First-principles data

PBEsol+SOC run on UWC₂ [Pnma], (001) surface plane, 11.0 Å slab (remark: doubtful: it includes the strain energy of another functional's geometry) finished: surface formation energy = 3.38 J m⁻²
MACE-MPA-0 (machine-learned potential) run on Co₈In [I4/mmm], (001) surface plane, 7.1 Å slab finished: surface formation energy = 2.16 J m⁻²